First-principles data

crystal & space group & method & result & expt. \\
\hline
rhombohedral Zr4CN3 & R-3m & phonons alone in PBEsol, at 300 K & mean free path of electrons at 300 K 7.0 nm & - \\
bcc vanadium & - & phonons alone in PBEsol, at 300 K & mean free path of electrons at 300 K 1.7 nm & - \\
orthorhombic Y2Rh3Sn5 & Cmc2_1 & phonons alone in PBEsol, at 300 K & mean free path of electrons at 300 K 5.7 nm & - \\
orthorhombic Zr2TiN & Immm & phonons alone in r²SCAN, at 300 K & mean free path of electrons at 300 K 5.0 nm; phonon-limited resistivity at 300 K 35.18 μΩ cm & - \\
tetragonal Ir5Pt4 & I4/mmm & the Boltzmann equation for a metal (on r²SCAN's electron-phonon coupling, with PBEsol's spin-orbit correction) & mean free path of electrons at 300 K 3.2 nm; phonon-limited resistivity at 300 K 22.96 μΩ cm; resistivity at 300 K of a square wire 8 nm wide in r2SCAN, with any correction for spin-orbit coupling 28.8 μΩ cm; Drude lifetime of the electrons at 300 K in r2SCAN, with any correction for spin-orbit coupling 7.5 fs; ratio of the highest to the lowest resistivity by direction in r2SCAN, with any correction for spin-orbit coupling 1.12; phonon-limited resistivity at 300 K along the best direction in r2SCAN, with any correction for spin-orbit coupling 21.36 μΩ cm & - \\
cubic ordered Hf0.75Zr0.25N & Pm-3m & phonons alone in PBEsol, at 300 K & mean free path of electrons at 300 K 6.2 nm & - \\
orthorhombic Ti2Nb3B6 & Cmmm & phonons alone in PBEsol, at 300 K & mean free path of electrons at 300 K 19.8 nm & - \\
orthorhombic NaHf4N5 & Immm & phonons alone in PBEsol, at 300 K & mean free path of electrons at 300 K 5.4 nm & - \\
Hf3Si2 & P4/mbm & phonons alone in PBEsol, at 300 K & mean free path of electrons at 300 K 4.7 nm & - \\
titanium aluminum carbide 312 MAX phase & - & phonons alone in r²SCAN, at 300 K & mean free path of electrons at 300 K 12.2 nm; phonon-limited resistivity at 300 K 16.91 μΩ cm & resistivity = 34 μΩ cm \\
tetragonal Zr2N & P4_2/mnm & phonons alone in PBEsol, at 300 K & mean free path of electrons at 300 K 7.2 nm & - \\
orthorhombic YCoSi2 & Cmcm & phonons alone in PBEsol, at 300 K & mean free path of electrons at 300 K 5.4 nm & - \\